Calculated properties

MgCuO2 (Pmc21) | DFT (PBEsol) | density of states within about 0.2 eV of the Fermi level 0.636 states/eV per atom | spin polarisation near the Fermi level -90.58 % | largest spin moment on one atom 0.605 μB
Ni-W compound NiW (P4/mmm) | DFT (PBE) (remark: without LO-TO splitting) | highest zone-center phonon frequency 223 cm-1
InGaAsSb (Pmm2), +1.5% biaxial strain in the (001) plane | PET-OMAD-S (machine-learned potential) | volume 28.8 Å³/atom
Pb<sub>5</sub>C<sub>4</sub>Ge (P3m1) | r2SCAN+rVV10 | volume 20.7 Å³/atom
lead niobium oxide PbNb<sub>2</sub>O<sub>6</sub> (R3) | DFT (PBEsol) | lattice constant a 10.47 Å | lattice constant c 11.49 Å | density 6.701 g/cm³ | mean distance to the nearest neighbour 1.973 Å | shortest distance from Pb to its first shell of neighbours 2.303 Å | longest distance from Pb to its first shell of neighbours 2.910 Å; vs experiment: PbNb2O6 (phase not stated): density 6.6 g/cm³ (298 K)
HfZrSi2O8 (I-4m2) | DFT (PBEsol) | theoretical smallest direct gap 5.166 eV
NiAl (P4/nmm) | DFT (PBEsol) | resistivity times mean free path, ρλ (in the basal plane) 7.216 10⁻¹⁶ Ω m² | resistivity times mean free path, ρλ (along c) 10.06 10⁻¹⁶ Ω m²
bismuth aluminum oxide Bi<sub>3</sub>AlO<sub>6</sub> (R3) | r2SCAN meta-GGA (remark: doubtful: it includes the strain energy of another functional's geometry) | formation energy -1.61 eV/atom